Calculated properties

With LDA, we obtain for 1T'-TaTe2 [C2/m] (biaxial ε_∥ = +1.6%, (001) plane) an electronic DOS in a window of about ±0.2 eV centered on the Fermi energy of 0.398 states/eV per atom.

Calculations on InCuSe2 [I41/amd] with r2SCAN yield an electronic DOS in a window of about ±0.2 eV centered on the Fermi energy of 0.427 states/eV per atom and an energy difference ΔE with respect to the I-42d phase of 208.3 meV atom⁻¹.

Calculations on Al2Sc2YN5 [Cm] with PET-OMAD-S+D3(BJ) (machine-learned potential) yield a formation energy from the elements of -1.7 eV per atom.

Calculations on ordered EuSe0.5Te0.5 [R-3m] (biaxial ε_∥ = +1.6%, (0001) plane) with PBE yield a total magnetic moment per atom of 3.5 μ_B/atom.

Calculations on Pb12FeY4 [Im-3m] with PBE yield a total magnetic moment per atom of 0.1 μ_B/atom.

Calculations on a two-dimensional structure of As2Se3 (uniaxial strain ε_xx = +1.6%, x ∥ shortest lattice vector) with HSE06@PBE yield a valence band maximum below the vacuum level of 5.7 eV.

Calculations on ScLiSTe [Pmm2] with PBEsol yield a bulk modulus K of 55 GPa.

Calculations on NbKCl6 [F-43m] with PET-MAD-S 1.6 (machine-learned potential) (remark: doubtful: it includes the strain energy of another functional's geometry) yield an energy difference ΔE with respect to the P21 phase of 6.69 meV atom⁻¹.